Computed values

Q: What does r²SCAN+rVV10 give for Ba2In2Bi2As in C2/m?
A: The number of 5p electrons per barium atom in filled states is 6.0, the band center ε_5p − E_F of occupied Ba states is -13.92 eV, the number of 5s electrons per indium atom in filled states is 1.3, the band center ε_5s − E_F of occupied In states is -5.14 eV, the number of 5p electrons per indium atom in filled states is 1.9 and the number of 6s electrons per bismuth atom in filled states is 1.8.

Q: What does r²SCAN+rVV10 give for K2Sc2SnS6 in C2/m?
A: The number of 3p electrons per sulfur atom in filled states is 4.9 and the barycentre of the filled part of the S 3p band referenced to the valence band edge E_v is -1.73 eV.